Computed values

At the HSE06 on r2SCAN geometries level, an O atom (bonded to 3 Zn; 2.93 Å from the defect) at an O vacancy (charge 0; the missing O was bonded to 1 In and 2 Zn; nearest metals Zn at 1.6 Å, In at 1.8 Å, Zn at 2.1 Å, Zn at 3.8 Å and In at 4.0 Å) in amorphous InGaZnO4 of low density (5.24 g/cm³) (remark: such values missed their lab check; a learned potential made the glass) shows an electric quadrupole coupling constant C_Q of the O-17 nucleus of 4.29 MHz.